Simulation summary

- orthorhombic NiCoFe2 (Imm2), (100) slab, 3.7 Å film: DFT (PBE) net magnetization 2.14 μB per atom
- orthorhombic Ni4PtFe5 (Pmmm): DFT (r2SCAN) net magnetization 1.78 μB per atom